## VSnO4 (Pnc2)
GGA-PBE results
mean atomic volume: 11 Å³ per atom